Calculated properties

## (-111)-oriented hydroxylated monoclinic HfO2 with 2.3 terminal OH per nm² and 2.3 bridging OH per nm², recoil ejection of Hf from the surface, Hf sitting 2.28 Å below the top atom, 6-fold coordinated to substrate O, kicked straight out along the normal, lateral cell area 1.31 nm², 0 K
HSE06 on r2SCAN geometries results
remark: not checked against measurements
ΔE for removal of neutral Hf to infinity (all atoms frozen): 24.70 eV

## α-Al2O3(0001), initially bare, with O replaced by 2 Cl at 5.1 per nm², recoil ejection of AlCl from the surface, kick along the outward normal to the group fragment of 1 Al and 1 Cl as a whole with ligands that it shared with its neighbours, which has 2 Al-O, 2 Al-Cl and 1 Cl-Al bonds to the surface and whose Al lies 4.32 Å below the highest atom, 1.37 nm² cell at 0 K
HSE06 on r2SCAN geometries results
remark: not checked against measurements
frozen-atom removal energy (to take neutral fragment of 1 Al and 1 Cl far away with every atom frozen): 10.63 eV

## HCl-modified a-InGaZnO4 (6.0 HCl per nm² added to the bare surface), recoil ejection of GaCl from the surface, kick along the outward normal to the group GaCl as a whole with ligands that it shared with its neighbours, which has 4 Ga-O and 1 Cl-Zn bonds to the surface and whose Ga lies 3.52 Å below the highest atom, 1.16 nm² cell at 0 K
HSE06 on r2SCAN geometries results
remark: not checked against measurements; a learned potential made the glass
unrelaxed removal energy of neutral GaCl (all atoms fixed): 10.00 eV

## initially bare Al(111), then modified (added Cl: 10.9 per nm²), recoil ejection of AlCl2 from the surface, kick along the outward normal to the group AlCl2 as a whole, which has 2 Al-Cl bonds to the surface and whose Al lies 1.96 Å below the highest atom, 0.83 nm² cell at 0 K
RPBE on r2SCAN geometries results
remark: the same calculation in r2SCAN missed its lab check on differences between elements' cohesive energies
unrelaxed removal energy of neutral AlCl2 (all atoms fixed): 2.79 eV